{"compound": "monoclinic Cr(OH)F2·H2O", "space_group": "Cc", "method": "r2SCAN+U+rVV10", "magnetization M [μB/atom]": 0.00}
{"compound": "LiCoAsO4", "space_group": "C2", "method": "r2SCAN+U", "remark": "the magnetic order is undecided", "magnetization M [μB/atom]": 0.11}
{"compound": "orthorhombic Y2TiO5", "method": "HSE06 hybrid DFT", "magnetization M [μB/atom]": 0.00}
{"compound": "LaRhSe", "space_group": "P213", "method": "r2SCAN+rVV10", "magnetization M [μB/atom]": 0.00}
{"compound": "tetragonal intermetallic Fe3Ir3Ga2", "space_group": "I-42d", "method": "r2SCAN meta-GGA", "magnetization M [μB/atom]": 1.21}
{"compound": "orthorhombic iron oxide Fe2O3", "space_group": "Cmc21", "method": "PBE+U", "magnetization M [μB/atom]": 0.00, "observed": "Fe2O3 (γ, spinel with vacant octahedral sites, Fd-3m): saturation moment per atom 0.495 μB (per Fe8/3O4 formula unit)"}
{"compound": "TcIrAl2", "space_group": "Fm-3m", "method": "r2SCAN meta-GGA", "magnetization M [μB/atom]": 0.00}
{"compound": "monoclinic K1 N3 Si2", "space_group": "C2/c", "method": "r2SCAN+rVV10", "magnetization M [μB/atom]": 0.00}
{"compound": "rhombohedral In2 O7 P2", "space_group": "R-3", "method": "r2SCAN+U", "magnetization M [μB/atom]": 0.00}
{"compound": "orthorhombic sodium rhodium hydride NaRhH6", "space_group": "Amm2", "method": "r2SCAN meta-GGA", "magnetization M [μB/atom]": 0.00}
{"compound": "monoclinic terbium iron silicide Tb2FeSi2", "space_group": "C2/m", "method": "r2SCAN meta-GGA", "remark": "4f moments left out", "magnetization M [μB/atom]": 0.00}
{"compound": "YCo3H2", "space_group": "R-3m", "method": "r2SCAN meta-GGA", "magnetization M [μB/atom]": 0.60}
{"compound": "orthorhombic calcium manganese telluride CaMn3Te4", "space_group": "Fdd2", "method": "r2SCAN+rVV10", "magnetization M [μB/atom]": 0.00}
{"compound": "orthorhombic F1 I2 N1 Y2", "space_group": "Pccm", "method": "vdW-DF3-opt2", "magnetization M [μB/atom]": 0.00}
{"compound": "tetragonal lithium nickel hafnium oxide Li2NiHfO4", "space_group": "I-4m2", "method": "r2SCAN meta-GGA", "magnetization M [μB/atom]": 0.00}
{"compound": "tetragonal intermetallic IrCd2", "space_group": "P4/mmm", "method": "r2SCAN meta-GGA", "magnetization M [μB/atom]": 0.00}
{"compound": "tetragonal lithium lanthanum hydride LiLa2H4", "space_group": "I4/mmm", "method": "r2SCAN meta-GGA", "magnetization M [μB/atom]": 0.00}
{"compound": "tetragonal silver selenide Ag2Se", "space_group": "P4/nmm", "method": "r2SCAN+D4", "magnetization M [μB/atom]": 0.00}
{"compound": "MnFeB", "space_group": "P4/mbm", "method": "r2SCAN meta-GGA", "magnetization M [μB/atom]": 1.70}
{"compound": "rhombohedral strontium ytterbium hafnium oxide SrYbHf2O6", "space_group": "R3", "method": "r2SCAN+rVV10", "magnetization M [μB/atom]": 0.00}
{"compound": "Ni3(BO3)2 kotoite", "method": "r2SCAN meta-GGA", "magnetization M [μB/atom]": 0.00}
{"compound": "monoclinic cesium copper gold antimonide Cs3Cu2AuSb2", "space_group": "C2/m", "method": "r2SCAN meta-GGA", "magnetization M [μB/atom]": 0.00}
{"compound": "hexagonal lithium cadmium arsenide Li2CdAs2", "space_group": "P63mc", "method": "r2SCAN+rVV10", "magnetization M [μB/atom]": 0.00}
{"compound": "tetragonal potassium titanium manganese arsenide K4TiMn2As4", "space_group": "P-42c", "method": "r2SCAN+rVV10", "magnetization M [μB/atom]": 0.00}